Compound & Symmetry & Theory & Result \\
\hline
Pt3Zn2Al & P-3m1, No. 164 & r2SCAN & D(EF) with spin-orbit interaction 0.40 per eV per atom; cohesive energy with SOC 4.36 eV atom⁻¹ \\
NaAg(NO2)2 (silver sodium nitrite) & Fdd2, No. 43 & r²SCAN shifted to the HSE06 gap & direct absorption onset at α = 1 μm⁻¹ 3.93 eV; calculated absorption onset energy minus bandgap 0.15 eV; direct absorption onset at α = 10 μm⁻¹ 3.98 eV; direct contribution to the absorption coefficient at 589 nm 0.00 per μm; ideal solar cell efficiency η (thickness L = 0.5 μm, direct absorption) 0.1 % \\